Computed values

According to r2SCAN+rVV10, CoPtTe₄ (P2/m) has a N_3d(EF) of Co in states/(eV·Co atom) of 0.26, a N_5d(EF) of Pt in states/(eV·Pt atom) of 0.081, a N_5s(EF) of Te in states/(eV·Te atom) of 0.009 and a N_5p(EF) of Te in states/(eV·Te atom) of 0.30.
At the DFT (r2SCAN) level, Cu₄Zn₅ (I4/mmm) shows a ΔEf of -0.08 eV atom⁻¹.
According to DFT (r2SCAN), ordered Sr₀.₇₅Ca₀.₂₅Ir₂ (R3m) has a ħω_p of 3.33 eV, a r.m.s. Fermi speed of 3.54 ×10⁵ m/s, a figure of merit ρ0λ of 18.2 ×10⁻¹⁶ Ω m², a plasma frequency along the direction where it is lowest of 3.02 eV, a Drude plasma energy (maximum over directions) of 3.48 eV and a resistivity–mean free path product along the best axis of 17.0 ×10⁻¹⁶ Ω m².
At the DFT (r2SCAN) level, Sc₃Rh₂Pd (P4/mmm) shows a reflectivity at 450 nm of 28 %, a reflectivity at 550 nm of 46 %, a reflectivity at 633 nm of 54 % and a reflectivity at 650 nm of 56 %.
At the DFT (r2SCAN) level, ScPt2Cu (Pmmm) shows a ratio of absorption cross-section to particle volume for a small sphere suspended in water at wavelengths of 400 to 700 nm of 15 μm²/μm³ and a ratio of absorption cross-section to particle volume for a small sphere suspended in water at wavelengths of 700 to 1350 nm of 4.5 μm²/μm³.
At the DFT (r2SCAN) level, Ca3Pd9AuB2 (P-3m1) shows an average Ca Bader charge of 1.42 e, an average Pd Bader charge of -0.44 e, an average Au Bader charge of -0.72 e and an average B Bader charge of 0.21 e.
According to r2SCAN+rVV10, C₄H₈AgN₃S (P2₁/m) has an occupation n_1s per H atom of 0.6, a centroid of the occupied H 1s PDOS (E_VBM = 0) of -5.74 eV, an occupation n_3p per S atom of 4.4 and a centroid of the occupied S 3p PDOS (E_VBM = 0) of -1.83 eV.
According to r2SCAN+rVV10, Ca₃Ga₂Sb₄ (C2/c) has a mean Ca Bader volume of 15.7 Å3, a mean Ga Bader volume of 19.4 Å3 and a mean Sb Bader volume of 44.4 Å3.
At the DFT (r2SCAN) level, Lu₂Rh₃Cd (P3̄m1) shows an occupation n_5d per Lu atom of 2.1, a mean energy of the filled lutetium 5d states measured from the Fermi level of -2.69 eV, an occupation n_4f per Lu atom of 14, a mean energy of the filled lutetium 4f states measured from the Fermi level of -4.17 eV, an occupation n_4d per Rh atom of 8.5 and a mean energy of the filled rhodium 4d states measured from the Fermi level of -2.21 eV.
According to r2SCAN+U+rVV10, CsCr(NH₃)₆(ClO₄)₂Cl₂ (R3̄) has a μ_0M_s of 0.085 T.
At the DFT (r2SCAN) level, CsPbI₂F (P4/mmm) shows a r2SCAN Eg w/o SOC of 1.91 eV.
According to DFT (r2SCAN), LiAc₄AgO₈ (Cmmm) has an occupation n_4d per Ag atom of 9.1, a centroid of the occupied Ag 4d PDOS (E_VBM = 0) of -4.79 eV, an occupation n_6d per Ac atom of 1.1, a centroid of the occupied Ac 6d PDOS (E_VBM = 0) of -1.82 eV, an occupation n_5f per Ac atom of 0.4 and a centroid of the occupied Ac 5f PDOS (E_VBM = 0) of -1.27 eV.